Calculated properties

When a Ga atom (bonded to 4 O; 3.50 Å from the defect) at an O vacancy (charge +2; the missing O was bonded to 1 In, 1 Ga and 2 Zn; nearest metals Ga at 2.0 Å, Zn at 2.1 Å, Zn at 2.2 Å, In at 2.4 Å and Ga at 3.5 Å) in amorphous-phase InGaZnO₄ is calculated with HSE06 on r²SCAN geometries (remark: such values missed their lab check; a learned potential made the glass; the sign means little, as η is near 1), the gallium-71 quadrupolar coupling C_Q is 13.2 MHz.